First-principles data

* Cs<sub>2</sub>WOF<sub>5</sub> (I4mm, no. 107): r2SCAN+U nearest neighbours (W–O) 1.73 Å, nearest neighbours (W–F) 1.97 Å, nearest neighbours (Cs–F) 3.18 Å